DFT results

crystal & space group & case & theory & unit-cell edge length a [Å] & b [Å] & lattice parameter c [Å] & avg. dopant–NN distance (6 neighbors) [Å] & volume change per atom [%] \\
\hline
HfN$_{6}$Zr$_{5}$ & Pmmm & substitutional phosphorus impurity at the nitrogen site (site 4 of 4), 1 in 12 & PBEsol & 3.247 & 4.605 & 9.807 & 2.452 & 4.300 \\